Computed values

* L12 NbRh3: LDA calculated band gap 0.00 eV
* Mg2EuAs2 in #164, -1% biaxial strain in the (0001) plane: HSE06 volume 24.3 Å³ per atom
* Co2RhAl3 in Cmmm, on the lattice of Ru2RhAl3: PBEsol (remark: without LO-TO splitting) highest zone-center phonon frequency 323 cm⁻¹
* Ti5Te in #65: PBEsol formation energy -0.23 eV per atom
* WRu in R3, on the lattice of WMo: HSE06 calculated band gap 0.00 eV [measured: unstrained WRu (phase not stated): band gap 0 eV (a metal, no gap)]
* Pb4GeSn3 in #35: PBEsol density of states within about 0.2 eV of the Fermi level 0.200 states/eV per atom
* Ga5N3As2 in #160: HISS volume 15.1 Å³ per atom
* Nb2MoO8 in #8: MACE-MPA-0 (machine-learned potential) volume 14.7 Å³ per atom
* Cs2AgAuTiS4 in #21: PBEsol lowest optical phonon at the zone centre (negative if imaginary) 31.50 cm⁻¹, mean electronic relative permittivity 5.689, long-wavelength refractive index (mean over directions) 2.385
* Cd5Se4Te in #12: PET-OMAD-S (machine-learned potential) (remark: without LO-TO splitting) highest zone-center phonon frequency 156 cm⁻¹
* Cd4Zn3S6Se in #160: HSE06 volume 23.5 Å³ per atom
* Li2GeMoN4 in #82: SOGGA (remark: doubtful) hole mass (harmonic mean over directions) 1.263 m_e
* Hf2TaNbGe2 in #71, +1.5% shear strain between [001] and [010]: HSE06 density of states within about 0.2 eV of the Fermi level 0.327 states/eV per atom, energy relative to the unstrained cell 1.126 meV/atom, shear stress 1.319 GPa
* TiMo2Ru3 in #123: PBEsol density of states within about 0.2 eV of the Fermi level 0.834 states/eV per atom, shear modulus (Hill average) 108.9 GPa, Young's modulus (Hill average) 288.9 GPa, elastic constant C11 464.7 GPa, elastic constant C12 146.2 GPa, elastic constant C13 222.9 GPa
* RaSr2Se3 in #164, -1% biaxial strain in the (11-20) plane: vdW-DF2 energy relative to the unstrained cell 1.765 meV/atom, mean in-plane stress, positive in tension -0.757 GPa
* LiLa2TaS4O2 in #1: HSE06 mean electron effective mass 0.91 electron masses